First-principles data

When aluminum as a solute on the (111) face of cobalt [No. 225] (surface: vicinal (332) (unreconstructed), step: B (close-packed, triangular microfacet), terrace width: 11.3 Å, line density: 1 Al/7.3 Å of step, site: substitutional Al_Co (top layer, mid-terrace)) is calculated with r²SCAN+rVV10 on rescaled PBEsol geometries, the local magnetic moment on Al is 0.1 Bohr magnetons.